First-principles data

r2SCAN+rVV10//rev-vdW-DF2 predicts that the reaction AlClF2* → AlClF* + F* on Al-terminated D023-ZrAl3(110) (remark: this method puts whole depositions too far uphill) has a reaction energy (each species adsorbed separately) of 0.32 eV.